Calculated properties

## 4H-SiC in P6<sub>3</sub>mc, no. 186, S dopant on a C site, on the hexagonal site of C, net spin 0 μB at charge +2 and 1 μB at charge +1
HISS + one-dimensional multiphonon theory with HSE06 coupling results
remark: from an extrapolated curve; near or past the s-wave limit, so it only shows fast capture; such values missed their lab check badly, and real capture can be far faster
direct NMP electron capture cross section, 300 K, charge state +2: 7.3e-13 cm²

## β-Si3N4 in P63/m, interstitial H next to interstitial O, net spin 1 μB at charge -2 and 0 μB at charge -3, in a metastable form at charge -2
HSE06 + one-dimensional multiphonon theory results
remark: one charge is never the lowest (negative U); the pair isn't bound at some charges; the repulsion is overstated; such values missed their lab check badly, and real capture can be far faster
direct NMP electron capture cross section, 300 K, charge state -2: 1.5e-22 cm²
direct NMP electron capture cross section, 150 K, charge state -2: 2.5e-24 cm²
direct NMP electron capture cross section, 450 K, charge state -2: 1.7e-21 cm²
C<sub>n</sub> (300 K, direct multiphonon capture, defect charge q = -2 before capture): 2.1e-15 cm³/s
thermal activation energy of σ<sub>n</sub> near 300 K, electron capture at q = -2: 0.15 eV

## diamond-cubic Ge, vacancy–F complex (Vac<sub>Ge</sub>–F<sub>i</sub>), net spin 0 μB at charge +1 and 1 μB at charge 0
HSE06 + one-dimensional multiphonon theory results
remark: the carrier changes its orbital on the way; such values missed their lab check badly, and real capture can be far faster
σ<sub>p</sub> (direct multiphonon, 300 K, q = 0): 4.1e-15 cm²
σ<sub>p</sub> (direct multiphonon, 150 K, q = 0): 4.1e-15 cm²
σ<sub>p</sub> (direct multiphonon, 450 K, q = 0): 3.5e-15 cm²
direct multiphonon hole capture coefficient at room temperature for the defect in charge state 0: 7.7e-08 cm³/s
activation energy of the hole capture cross section near 300 K for charge state 0: -0.01 eV

## monoclinic HfO<sub>2</sub>, N at an interstitial site, net spin 1 μB at charge 0 and 0 μB at charge -1
HSE06 + one-dimensional multiphonon theory results
remark: such values missed their lab check badly, and real capture can be far faster
direct NMP electron capture cross section, 300 K, charge state 0: 4.2e-19 cm²
direct NMP electron capture cross section, 150 K, charge state 0: 6.5e-20 cm²
direct NMP electron capture cross section, 450 K, charge state 0: 2.2e-18 cm²
C<sub>n</sub> (300 K, direct multiphonon capture, defect charge q = 0 before capture): 3.9e-12 cm³/s
thermal activation energy of σ<sub>n</sub> near 300 K, electron capture at q = 0: 0.10 eV

## alpha-quartz SiO2 in P3221, Pb on Si's site, net spin 1 μB at charge -1 and 0 μB at charge -2
r2SCAN + one-dimensional multiphonon theory with HSE06 coupling results
remark: one vibration describes it poorly; other routes probably dominate; such values missed their lab check badly, and real capture can be far faster
σ<sub>p</sub> (direct multiphonon, 300 K, q = -2): 3e-23 cm²

## wurtzite GaN in P6<sub>3</sub>mc, no. 186, Ir at an interstitial site, net spin 0 μB at charge +3 and 1 μB at charge +2, in a metastable form at charge +2
HISS + one-dimensional multiphonon theory with HSE06 coupling results
remark: one charge is never the lowest (negative U); the carrier changes its orbital on the way; from an extrapolated curve; other routes probably dominate; such values missed their lab check badly, and real capture can be far faster
direct NMP electron capture cross section, 300 K, charge state +3: 2.4e-17 cm²

## β-Ga2O3 in C2/m, As on O's site, on the O site with 4 Ga neighbours at a mean 2.01 Å, net spin 0 μB at charge +5 and 1 μB at charge +4
HSE06 + one-dimensional multiphonon theory results
remark: it has rearranged away from the named sites; the same atoms are lower as another defect; one charge is never the lowest (negative U); an unsure charge correction; the carrier changes its orbital on the way; from an extrapolated curve; near or past the s-wave limit, so it only shows fast capture; such values missed their lab check badly, and real capture can be far faster
direct NMP electron capture cross section, 300 K, charge state +5: 4.3e-13 cm²
direct NMP electron capture cross section, 150 K, charge state +5: 9.5e-13 cm²
direct NMP electron capture cross section, 450 K, charge state +5: 2.5e-13 cm²
C<sub>n</sub> (300 K, direct multiphonon capture, defect charge q = +5 before capture): 9.6e-06 cm³/s
thermal activation energy of σ<sub>n</sub> near 300 K, electron capture at q = +5: -0.03 eV

## InGaZnO4 in P2/m, Rh on Ga's site, with its cations ordered, net spin 0 μB at charge +2 and 1 μB at charge +1
HSE06 + one-dimensional multiphonon theory results
remark: from an extrapolated curve; other routes probably dominate; depends on where the coupling is taken; such values missed their lab check badly, and real capture can be far faster
direct NMP electron capture cross section, 300 K, charge state +2: 3.2e-19 cm²
direct NMP electron capture cross section, 150 K, charge state +2: 7.6e-20 cm²
direct NMP electron capture cross section, 450 K, charge state +2: 1.1e-18 cm²
C<sub>n</sub> (300 K, direct multiphonon capture, defect charge q = +2 before capture): 7.6e-12 cm³/s
thermal activation energy of σ<sub>n</sub> near 300 K, electron capture at q = +2: 0.08 eV

## c-Si, substitutional N atom, net spin 1 μB at charge 0 and 0 μB at charge -1
HISS + one-dimensional multiphonon theory with HSE06 coupling results
remark: from an extrapolated curve; other routes probably dominate; such values missed their lab check badly, and real capture can be far faster
σ<sub>p</sub> (direct multiphonon, 300 K, q = -1): 1.8e-21 cm²

## hexagonal La<sub>2</sub>O<sub>3</sub>, O vacancy defect, on the O site with 6 La neighbours at a mean 2.73 Å, net spin 0 μB at charge 0 and 1 μB at charge -1
DD-r2SCAN + one-dimensional multiphonon theory with HSE06 coupling results
remark: one charge is never the lowest (negative U); from an extrapolated curve; such values missed their lab check badly, and real capture can be far faster
direct NMP electron capture cross section, 300 K, charge state 0: 4.8e-15 cm²

## zinc-blende Si<sub>0.5</sub>Ge<sub>0.5</sub> in F-43m, no. 216, N dopant on a Si site, an ordered alloy, net spin 0 μB at charge +1 and 1 μB at charge 0
r2SCAN + one-dimensional multiphonon theory with HSE06 coupling results
remark: other routes probably dominate; such values missed their lab check badly, and real capture can be far faster
σ<sub>p</sub> (direct multiphonon, 300 K, q = 0): 5.9e-23 cm²